K2TlPO4 [Imm2], -0.75% biaxial strain in the (001) plane / r2SCAN+D3(BJ) (remark: doubtful) / hole effective mass (harmonic mean over directions): 1.374 m0
C8H6N2O2S4 [P-1], at 1.5 GPa / r2SCAN+rVV10 / hole effective mass (harmonic mean over directions): 0.589 m0
NiSiS [Pca21], on the lattice of PtSiS / r2SCAN meta-GGA / hole effective mass (harmonic mean over directions): 0.416 m0
Y4GaInN6 [C2/m, No. 12] / r2SCAN meta-GGA / hole effective mass (harmonic mean over directions): 0.569 m0
Na2TlNbO4 [I-42m, No. 121], ε_biax = +2% in the (110) plane / DFT (PBEsol) / hole effective mass (harmonic mean over directions): 2.127 m0 / strain energy per atom: 1.457 meV/atom / average in-plane normal stress (+ tensile, − compressive): 0.781 GPa
Ga7AlTe2Se6 [P3m1] / mBEEF / hole effective mass (harmonic mean over directions): 0.328 m0
Ca2CdO3 [P-3m1, No. 164] / PBEsol+D3(BJ) / hole effective mass (harmonic mean over directions): 0.775 m0
MgIn2SiN4 [I-42m, No. 121], ε_biax = +1.6% in the (001) plane / r2SCAN meta-GGA / hole effective mass (harmonic mean over directions): 0.910 m0 / strain energy per atom: 3.204 meV/atom / average in-plane normal stress (+ tensile, − compressive): 2.533 GPa
Sc2Ga4AlInO12 [C2] / GLLB-SC (remark: doubtful: the differences between the cells may be largely numerical noise or rounding) / hole effective mass (harmonic mean over directions): 2.813 m0
C4H9NO4Se [Pc, No. 7], ε_biax = +0.8% in the (001) plane / r2SCAN+D3(BJ) / hole effective mass (harmonic mean over directions): 2.333 m0 / strain energy per atom: 0.086 meV/atom / average in-plane normal stress (+ tensile, − compressive): 0.166 GPa
SiO2 [P6322] / r2SCAN meta-GGA / hole effective mass (harmonic mean over directions): 1.683 m0
Li4MnVAs3O12 [P1, No. 1] / r2SCAN meta-GGA (remark: doubtful) / hole effective mass (harmonic mean over directions): 5.965 m0